DFT results

HfZrB4 (P6/mmm) was studied in optB88-vdW, where its density of states within about 0.2 eV of the Fermi level equals 0.109 states/eV per atom.
A slab model of the (11-20) surface of As1 Pt1 Sr1 (about 11 Å thick (on the ordered crystal's own axes)) was studied in HISS+SOC, where its density of states within about 0.2 eV of the Fermi level equals 0.275 states/eV per atom.
A slab model of the (100) surface of Nb1 Pt1 (about 9 Å thick, with Ti for the outermost Nb) was studied in DFT (r2SCAN), where its density of states within about 0.2 eV of the Fermi level equals 1.222 states/eV per atom.
Within DFT (LDA), the (001) Si6 Ti2 V1 surface (C222) (19.4 Å film) is found to have a density of states within about 0.2 eV of the Fermi level of 0.466 states/eV per atom.
Within BEEF-vdW, the (11-20) Au1 Hf4 N2 Zn1 surface (P-6m2) (8.0 Å film) is found to have a density of states within about 0.2 eV of the Fermi level of 0.588 states/eV per atom.
The (101) surface of Mg2Sc2Ir4B (I4/mmm) (9.4 Å film) was studied in hybrid DFT (HSE06), where its density of states within about 0.2 eV of the Fermi level equals 0.286 states/eV per atom.
Within DFT (r2SCAN), a slab model of the (001) surface of Pd2 Ti1 (about 9 Å thick, with Co for the outermost Pd) (remark: doubtful) is found to have a density of states within about 0.2 eV of the Fermi level of 0.588 states/eV per atom, a spin polarisation near the Fermi level of -11.36 % and a largest spin moment on one atom of 1.559 μB.
Within r2SCAN+rVV10, the (10-11) Co2 Cu1 Sn4 surface (R-3m) (7.0 Å film) is found to have a density of states within about 0.2 eV of the Fermi level of 0.688 states/eV per atom.
the (100) S2 Sb5 Se5 surface (C2/m) (13.1 Å film) was studied in hybrid DFT (HSE06), where its density of states within about 0.2 eV of the Fermi level equals 0.160 states/eV per atom.
Within DFT (PBEsol), the (11-20) Au2 Sb1 surface (P63/mmc) (10.4 Å film) (remark: doubtful) is found to have a density of states within about 0.2 eV of the Fermi level of 0.536 states/eV per atom.
the (100) Ba1 Cu1 Pd1 Sb2 surface (P4/nmm) (4.7 Å film) was studied in DFT (r2SCAN) (remark: doubtful), where its density of states within about 0.2 eV of the Fermi level equals 0.404 states/eV per atom.
the (100) Co3 Si1 surface (Pmmn) (4.0 Å film) was studied in DFT (PBEsol), where its density of states within about 0.2 eV of the Fermi level equals 1.194 states/eV per atom, its spin polarisation near the Fermi level equals -60.56 % and its largest spin moment on one atom equals 1.412 μB.
Within DFT (r2SCAN), the (10-11) Cu7 Nb6 surface (R-3m) (12.6 Å film) is found to have a density of states within about 0.2 eV of the Fermi level of 0.903 states/eV per atom.
Mo4 Rh1 V5 (P4/mmm) was studied in MS-B86bl, where its density of states within about 0.2 eV of the Fermi level equals 0.754 states/eV per atom.
the (001) Ag2 Mg4 Sr1 surface (P42/mnm) (11.4 Å film) was studied in vdW-DF-C09 (remark: doubtful), where its density of states within about 0.2 eV of the Fermi level equals 0.475 states/eV per atom.
the (10-10) Fe3 Si1 Zr2 surface (P63/mmc) (8.5 Å film) was studied in hybrid DFT (HSE06), where its density of states within about 0.2 eV of the Fermi level equals 0.447 states/eV per atom, its spin polarisation near the Fermi level equals -16.60 % and its largest spin moment on one atom equals 3.271 μB.
Rh1 Ti1 Zn1 (P-3m1) was studied in optPBE-vdW, where its density of states within about 0.2 eV of the Fermi level equals 0.602 states/eV per atom.
the (10-10) Pt1 Sr1 Zn1 surface (P-62m) (12.5 Å film) was studied in DFT (r2SCAN), where its density of states within about 0.2 eV of the Fermi level equals 0.295 states/eV per atom.
Within hybrid DFT (HSE06), the (100) Li1 O6 Ru1 Sr2 surface (I4/m) (8.2 Å film) is found to have a density of states within about 0.2 eV of the Fermi level of 0.156 states/eV per atom, a spin polarisation near the Fermi level of 100 % and a largest spin moment on one atom of 1.201 μB.
Ge2 Ni2 Sm1 (I4/mmm) was studied in DFT (PBEsol), where its density of states within about 0.2 eV of the Fermi level equals 2.465 states/eV per atom, its spin polarisation near the Fermi level equals 68.86 % and its largest spin moment on one atom equals 5.516 μB.
Within DFT (PBEsol), the (010) Ba2 Ca3 Sr2 surface (P-1) (17.0 Å film) is found to have a density of states within about 0.2 eV of the Fermi level of 1.423 states/eV per atom.
the (10-11) C1 Pd2 V2 surface (R-3m) (4.9 Å film) was studied in DFT (PBEsol), where its density of states within about 0.2 eV of the Fermi level equals 0.991 states/eV per atom.
the (10-11) Ir1 Ni3 Pt3 surface (R-3) (11.0 Å film) was studied in hybrid DFT (HSE06), where its density of states within about 0.2 eV of the Fermi level equals 0.310 states/eV per atom, its spin polarisation near the Fermi level equals -13.71 % and its largest spin moment on one atom equals 1.363 μB.
Within HSE03, the (110) surface of Zr3ZnO (Cmcm) (9.7 Å film) is found to have a density of states within about 0.2 eV of the Fermi level of 0.723 states/eV per atom.